First-principles data

Crystal; Symmetry; Functional; Theoretical min. direct gap [eV]; Theoretical band gap including spin-orbit coupling [eV]
Ag4O2N2S; Pna21; HSE; 1.88; 1.88
BaTi3Nb4O17; Cmcm; HSE; 3.99; 3.84